Computed values

| Compound | Symmetry | Case | Method | Remark | Result |
|---|---|---|---|---|---|
| RuAgZnSn | F$\bar{4}$3m | - | DFT-r2SCAN | doubtful: differences from other cells or methods may come from unequal k-meshes, smearings or other settings | lowest zone-center optical phonon frequency (negative if imaginary) 108.8 cm^-1 |
| gamma-silicon nitride | - | +2% (111) biaxial strain | DFT-r2SCAN | - | lowest zone-center optical phonon frequency (negative if imaginary) 304.3 cm^-1 |
| thiophosphoryl fluoride | Pmn2$_{1}$ | - | PBEsol+D3 | - | lowest zone-center optical phonon frequency (negative if imaginary) 18.64 cm^-1 |
| Hf$_{3}$SnSe$_{5}$Te$_{3}$ | P3m1 | - | r²SCAN+rVV10 | - | lowest zone-center optical phonon frequency (negative if imaginary) 12.72 cm^-1 |
| Hg3GeSe4 | C2 | - | HSE06+D3(BJ) | - | lowest zone-center optical phonon frequency (negative if imaginary) 23.29 cm^-1 |
| beryllium sulfide | P4$_{2}$/mnm | +1.5% (001) biaxial strain | DFT-PBEsol | - | lowest zone-center optical phonon frequency (negative if imaginary) 76.91 cm^-1; orientation-averaged phonon thermal conductivity at 300 K 64.72 W/(m·K); phonon thermal conductivity κ$_{ph}$ in the plane normal to c at 300 K 51.58 W/(m·K); lattice thermal conductivity parallel to c (300 K) 90.98 W/(m·K); average κ$_{L}$ at 300 K (isotopically pure) 67.62 W/(m·K) |
| GaB$_{2}$As$_{2}$Sb | Imm2 | - | PET-OMAD-S (machine-learned potential) | - | lowest zone-center optical phonon frequency (negative if imaginary) 86.56 cm^-1 |
| InGaS$_{2}$Se | Cm | +0.75% (001) biaxial strain | DFT-HSE06 | - | lowest zone-center optical phonon frequency (negative if imaginary) 38.39 cm^-1 |
| Sr2PdPtAs2 | Pc | - | DFT-PBEsol | - | lowest zone-center optical phonon frequency (negative if imaginary) 64.33 cm^-1 |
| AlW$_{2}$C$_{2}$ | Immm | - | SevenNet-l3i5 (machine-learned potential) | doubtful: it relaxed to a cell whose proportions differ from the given one's by over 8% | lowest zone-center optical phonon frequency (negative if imaginary) 114.2 cm^-1 |
| Mn$_{2}$FeIn | F$\bar{4}$3m | - | DFT-r2SCAN | not the ground state | lowest zone-center optical phonon frequency (negative if imaginary) 142.8 cm^-1 |
| GaAl$_{2}$N$_{3}$ | P$\bar{3}$m1 | - | DFT-r2SCAN | - | lowest zone-center optical phonon frequency (negative if imaginary) 161.3 cm^-1; orientation-averaged phonon thermal conductivity at 300 K 22.13 W/(m·K); phonon thermal conductivity κ$_{ph}$ in the plane normal to c at 300 K 22.98 W/(m·K); lattice thermal conductivity parallel to c (300 K) 20.44 W/(m·K); average κ$_{L}$ at 300 K (isotopically pure) 22.28 W/(m·K) |
| dinickel boride | P6$_{3}$/mmc | at the lattice parameters of Pt$_{2}$B | DFT-PBEsol | - | lowest zone-center optical phonon frequency (negative if imaginary) -60.10 cm^-1 |
| ScTiCu$_{4}$GaAl | P4/mmm | - | PET-OMAD-S (machine-learned potential) | - | lowest zone-center optical phonon frequency (negative if imaginary) 43.35 cm^-1 |
| NaLiCdO$_{2}$ | C2/m | +0.75% (001) biaxial strain | DFT-r2SCAN | - | lowest zone-center optical phonon frequency (negative if imaginary) 50.02 cm^-1 |
| CaAg | Cmcm | - | DFT-HSE06 | - | lowest zone-center optical phonon frequency (negative if imaginary) 72.37 cm^-1 |
| Cu$_{3}$Ir$_{4}$Si$_{2}$ | P$\bar{3}$m1 | - | DFT-PBEsol | - | lowest zone-center optical phonon frequency (negative if imaginary) 92.28 cm^-1 |
| K2NiF4-type dicalcium silicate | I4/mmm | +4.5% [001]/[100] shear strain | rev-vdW-DF2 | - | lowest zone-center optical phonon frequency (negative if imaginary) 196.3 cm^-1 |
| tetragonal platinum(II) sulfide | - | - | DFT-r2SCAN | - | lowest zone-center optical phonon frequency (negative if imaginary) 108.1 cm^-1 |
| HfTeS$_{4}$ | C2/m | - | rev-vdW-DF2 | - | lowest zone-center optical phonon frequency (negative if imaginary) 47.46 cm^-1 |
| AlInO$_{2}$ | I4mm | -1% strain applied along the [110] axis | r²SCAN+D4 | - | lowest zone-center optical phonon frequency (negative if imaginary) 207.0 cm^-1; mean electronic dielectric constant ε$_{∞}$ 4.475; zero-frequency electronic refractive index (directional average) 2.115 |
| Pb$_{5}$SnTe$_{6}$ | C2/m | +2.25% (100) biaxial strain | rev-vdW-DF2 | - | lowest zone-center optical phonon frequency (negative if imaginary) -38.61 cm^-1 |
| Rb$_{4}$AuHCl$_{2}$ | P2/m | - | DFT-HSE06 | - | lowest zone-center optical phonon frequency (negative if imaginary) 29.51 cm^-1 |
| rock-salt zinc selenide | - | +2% (001) biaxial strain | DFT-r2SCAN | - | lowest zone-center optical phonon frequency (negative if imaginary) -63.74 cm^-1 |